DFT (r2SCAN) run on non-crystalline InGaZnO4, Zn atom (bonded to 4 O; to 5 O without the defect; 3.99 Å from the defect) at interstitial H (charge -1; as H on metal; nearest metals Ga at 1.6 Å, Zn at 1.8 Å, Zn at 2.9 Å, Zn at 3.2 Å and Zn at 3.3 Å) (remark: not checked against measurements; a learned potential made the glass; the structure isn't a minimum in HSE06; usually not the lowest form at this charge; without the cell's charged background, about 0.2 eV higher per unit of positive charge; with the core hole its sign may differ) finished: Zn 1s binding energy shift in the initial-state approximation, relative to the Zn mean in the pristine film = 0.01 eV, Zn 1s binding energy shift without final-state effects, relative to the same atom in the absence of the defect = 0.00 eV